Calculated properties

Task: estimate the PBEsol result for Ni3Co3Ge2Si4 [Pm] (+3.38% shear deformation between [100] and [010]).
Answer: density of states within about 0.4 eV of the Fermi level 0.534 states/eV per atom, energy relative to the unstrained cell 5.004 meV/atom and shear stress 4.086 GPa

Q: What does r2SCAN give for In2AlF6 [C2/m]?
A: The density of states within about 0.2 eV of the Fermi level is 0.052 states/eV per atom.

Q: What does r2SCAN give for ordered Cd3BeSe2.5Te1.5 [P3m1]?
A: The computed smallest direct gap is 0.550 eV.

Q: What does PET-MAD-S 1.6 (machine-learned potential) give for ordered Sc2Al0.5In0.5Si2 [P4/m] (+2.25% shear deformation between [110] and [001])?
A: The energy relative to the unstrained cell is 1.907 meV/atom and the shear stress is 1.487 GPa.